crystal & symmetry & system & functional & result \\
\hline
rubidium manganese chloride (Rb$_2$MnCl$_4$) & I4/mmm, no. 139 & double counting: following, kelvin: 600 & PBEsol+DMFT at 600 K & magnetic ions' share of the states at the poorer edge of the gap by DMFT, taken as 0 if there is no gap or a wide band sets it 0.0 %; mean lasting moment of the Mn atoms by DMFT 4.9 μB \\
Lu2Cr3O12 & I-4 & no spin & r2SCAN+U & energy of formation -2.3 eV/atom \\
cesium aluminum chloride (CsAlCl$_4$) & Pnma, no. 62 & - & DFT-r2SCAN & computed least direct gap 6.25 eV \\
Mg3Pb & Pm-3m & - & DFT-r2SCAN & energy of formation -0.1 eV/atom \\
rubidium bismuth oxide (RbBiO$_3$) & Pm$\bar{3}$m, no. 221 & - & DFT-r2SCAN & net moment 0.0 μB/atom \\
Gd2PdO4 & I4/mmm & - & r2SCAN+rVV10 & energy of formation -2.8 eV/atom \\
Ta-Be compound TaBe$_2$ & P6/mmm, no. 191 & - & DFT-r2SCAN & volume 11 Å³/atom \\
AgAuSe & Cmcm & - & r2SCAN+rVV10 & mass that the first step takes up as O2 4.2 % \\